Computed values

SiO2 [C2/m, no. 12], (010) surface plane, top layer O, then 2 Si, from the bulk band edges by HSE06 → electron affinity 1.9 eV; vs experiment: SiO2 (phase not stated): electron affinity = 0.9 eV
AlGa3N4 [Pm, no. 6], silicon substitutional on gallium (SiGa), site 1b, x/a = 0.0, y/b = 0.5, z/c = 0.5 by DD-RSH-CAM → transition level above valence band (+1/0) 4.22 eV, transition level below conduction band (+1/0) 0.04 eV
diamond cubic Si [Fd-3m, no. 227], carbon–lithium complex (C_Si–Li_i) by r2SCAN → binding energy (positive if they attract) (C_Si(0) + Li_i(+1) → C_Si–Li_i(+1)) -0.19 eV
Ag2TeSeS2 [Cc], (11-1) surface, ending in Ag0.5Se (out of AgSe) over Ag, from the bulk band edges by HSE06 → ionization energy 5.9 eV